Calculated properties

Within GLLB-SC, an ultrathin sheet of AsSbSeTe<sub>2</sub> is found to have a computed band gap of 1.20 eV. Within LDA, Mo<sub>4</sub>FeCoB<sub>4</sub> (space group P4/m) (biaxial ε<sub>∥</sub> = -2%, (110) plane) is found to have a magnetic moment of 0.19 μB per atom.